With RPBE, we obtain for Co in the core of the Σ13 (431)[$\bar{1}$11] STGB in FCC Cu (areal solute density 1.02 atoms/nm²) (remark: the same calculation in r2SCAN missed its lab check; the functionals disagree on the sign) a minimum segregation energy over all sites, relative to the most stable bulk Cu site (negative if bound) of 0.07 eV.